Task: estimate the r2SCAN+rVV10 result for protactinium vanadium sulfide (Pa2VS6) [No. 12].
Answer: largest atomic moment 2.05 μB, magnetisation 0.00 T and lead of parallel spins over the best other order -32 meV per magnetic atom

Q: What does r2SCAN+rVV10 with HSE06 band edges give for 1L-Bi2Se3/1L-MoTe2 (remark: unreliable, as it has next to no gap)?
A: The electron barrier from the lower sheet into the upper is -1.57 eV.